We ran r2SCAN on SrAg3In (space group Imma) and found that its mean Bader atomic volume of strontium is 20.7 Å³, its mean Bader atomic volume of silver is 25.1 Å³ and its mean Bader atomic volume of indium is 25.2 Å³.

We ran r2SCAN on Zr2V2C3 (space group C2/m) and found that its mean Bader atomic volume of zirconium is 13.3 Å³, its mean Bader atomic volume of vanadium is 10.5 Å³ and its mean Bader atomic volume of carbon is 13.2 Å³.

When La3Au2Ga3 (space group Cmcm) is calculated with r2SCAN, the mean Bader atomic volume of lanthanum is 23.8 Å³, the mean Bader atomic volume of gold is 28.2 Å³ and the mean Bader atomic volume of gallium is 23.6 Å³.

When AgCd2GaSe4 (space group Cm) is calculated with r2SCAN+rVV10, the mean Bader atomic volume of silver is 23.7 Å³, the mean Bader atomic volume of cadmium is 21.7 Å³, the mean Bader atomic volume of gallium is 15.5 Å³ and the mean Bader atomic volume of selenium is 32.2 Å³.

When HfNi2Si3 (space group I4/mmm) is calculated with r2SCAN, the mean Bader atomic volume of hafnium is 13.3 Å³, the mean Bader atomic volume of nickel is 13.9 Å³ and the mean Bader atomic volume of silicon is 13.8 Å³.

We ran r2SCAN on Ti2NbIr (space group P4_2/mmc) and found that its mean Bader atomic volume of titanium is 11.3 Å³, its mean Bader atomic volume of niobium is 15.4 Å³ and its mean Bader atomic volume of iridium is 26.5 Å³.

We ran r2SCAN on vanadium dioxyfluoride (VO2F) (space group Cc) and found that its mean Bader atomic volume of vanadium is 6.5 Å³, its mean Bader atomic volume of oxygen is 14.6 Å³ and its mean Bader atomic volume of fluorine is 13.3 Å³.

We ran r2SCAN on Sr2MnPt4Ga3 (space group P-4m2) and found that its mean Bader atomic volume of strontium is 17.6 Å³, its mean Bader atomic volume of manganese is 13.3 Å³, its mean Bader atomic volume of platinum is 25.7 Å³ and its mean Bader atomic volume of gallium is 15.1 Å³.